PBE predicts that YNiAl₄Si₂ (R-3m) has a calculated band-gap energy of 0.0 eV.

r2SCAN+U gives Al₃CrO₆ (P-1) a D_calc of 4.31 g/cm³ and an energy relative to competing phases of 12 meV atom⁻¹.

r2SCAN predicts that Mg₂P₂O₇·3H₂O (P1) has a r2SCAN-calculated ε_inf of 2.56.

PBE gives Na₄NpO₅ (I4/m) a D_calc of 4.99 g/cm³, an energy relative to competing phases of -45 meV atom⁻¹ and a cohesive energy per atom of 4.72 eV atom⁻¹.

r2SCAN+U gives LiMnNbO₄ (Imma) a D_calc of 4.50 g/cm³.

r2SCAN+rVV10 predicts that AgMg₂AlS₄ (Pmn2₁) has a D_calc of 2.97 g/cm³, an energy relative to competing phases of 22 meV atom⁻¹ and a cohesive energy per atom of 4.13 eV atom⁻¹.

r2SCANh predicts that LiLuO₂ (P3m1) has a net magnetic moment μ of 0.0 Bohr magnetons per atom.

r2SCAN+rVV10 predicts that FeScO₃ (Pnma) has a formation energy of -2.8 eV atom⁻¹.

r2SCAN+rVV10 gives Cs₂KLiBr₄ (I-42m) a D_calc of 3.73 g/cm³, an energy relative to competing phases of 59 meV atom⁻¹ and a cohesive energy per atom of 3.15 eV atom⁻¹.

r2SCAN+rVV10 gives NaBa₇N₂ (P-6m2) a D_calc of 3.70 g/cm³, a cohesive energy per atom of 3.00 eV atom⁻¹ and an electronic DOS g(E_F) of 0.43 per eV per atom.

r2SCAN predicts that Cs₃CrF₅ (P4/mbm) (remark: the magnetic order is undecided) has a net magnetic moment μ of 0.4 Bohr magnetons per atom.

DD-r2SCANH with spin-orbit coupling gives spinel ZnGa2O4 (Fd-3m) a difference between the lowest direct and fundamental band gaps (E_dir − E_g) in DD-r2SCANH of 0.19 eV.

r2SCAN gives cubic cesium manganese trifluoride (Pm-3m) a G of 33 GPa and an E-modulus of 86 GPa.

r2SCAN gives ZrFe₂Ge₂ (I4/mmm) a D_calc of 7.51 g/cm³, a cohesive energy per atom of 4.91 eV atom⁻¹ and an electronic DOS g(E_F) of 0.275 per eV per atom.

r2SCAN gives EuAu₂F₈ (I422) a cell volume per atom of 16 Å3/atom.

r2SCAN gives ScPtCu (Pmma) a cell volume per atom of 16 Å3/atom.